Simulation summary

| crystal | symmetry | system | observed | functional | remark | result |
|---|---|---|---|---|---|---|
| monolayer SnSe in the SnS structure | - | at -2% strain along the armchair axis with the other axis held, in a form with no polar shift, on the polar form's lattice | - | DFT-PBEsol | not checked against measurements; it has no polar well | energy relative to the polar form 0.00 meV per 4-atom cell |
| gaseous Ru(iPr-fmd)2 | - | iPr-fmd: N,N'-diisopropylformamidinato | - | PBE0-D3(BJ) | - | Ru-N distance (centre to ligand) 2.078 Å; intrinsic atomic orbital charge on the central Ru 0.68 e; Bader charge on the central Ru 0.98 e |
| monoclinic ZrO₂(-111), hydroxylated (4.5 bridging OH per nm²) | - | tricarbonyl(trimethylenemethane)ruthenium adsorbed on a full inhibitor layer of butanethiol (bound by BuSH + OH* → C4H9S* + H2O; 3.0 per nm²), less one molecule per cell,, in-plane cell area 1.33 nm² | - | r²SCAN+rVV10 | not checked against measurements | molecular adsorption energy (negative if bound) -0.96 eV |
| amorphous In-Ga-Zn oxide (In:Ga:Zn = 3:1:2) | - | In atom (bonded to 5 O; 3.38 Å from the defect) at an O vacancy (charge +2; the missing O was bonded to 3 In and 1 Zn; nearest metals In at 2.4 Å, In at 2.4 Å, In at 2.4 Å, Zn at 2.9 Å and In at 3.2 Å) | - | DFT (r2SCAN) | not checked against measurements; a learned potential made the glass; without the cell's charged background, about 0.2 eV higher per unit of positive charge; with the core hole its sign may differ | initial-state In 1s binding-energy shift (relative to its element's mean in the defect-free film) -0.10 eV; initial-state In 1s binding-energy shift (relative to the same atom without the defect) 0.04 eV |
| (111)-oriented Ni₂Si surface | Pnma, #62 | outer planes as cut: Ni/Ni/Ni/Ni at depths of 0.0/0.2/0.3/0.4 Å, axes: 5.0 × 3.7 × 7.0 Å | Ni2Si (Pnma): work function 4.94 eV | r²SCAN+rVV10//rev-vdW-DF2 | not checked against measurements | work function 4.78 eV |
| H-transfer step from adsorbed CH₃NH₂ to the Ir(111) surface, CH₃NH₂* → CH₂NH₂* + H* | - | - | - | r²SCAN+rVV10//rev-vdW-DF2 | the same calculation in rev-vdW-DF2 missed its lab check | activation barrier from the adsorbed reactant 0.85 eV; energy of the transition state relative to the gas-phase reactant -0.88 eV |
| F_O defect in a-In-Ga-Zn-O with a cation ratio of In:Ga:Zn = 3:1:1 | - | charge -1, as a fluoride ion, with two electrons trapped near it, with F bonded to Ga at 1.86 Å, In at 2.13 Å | - | DFT (r2SCAN) | a learned potential made the glass | highest harmonic wavenumber of the defect's atoms, with the host held 493 cm-1; Bader charge of that F -0.78 e |
| Ti(OEt)4 adsorbed on α-cristobalite SiO2(101) with 4.9 single silanols per nm² | - | coverage 0.61 per nm², intact | - | r²SCAN+rVV10 | - | shortest bond from adsorbate Ti to surface O 2.43 Å; shortest hydrogen bond (O-H···O, from the surface's H to the acceptor) 1.66 Å; largest change in Ti-O bond length on adsorption 0.088 Å; largest change in C-O bond length on adsorption 0.026 Å |